Simulation summary

1. cubic manganese chromite (space group Fd-3m), (100) slab: r2SCAN+U (remark: may be polar) surface energy 1.99 J m-2
2. Hf5ZnSb3 (space group P63/mcm), (10-10) surface: r²SCAN surface energy 1.20 J m-2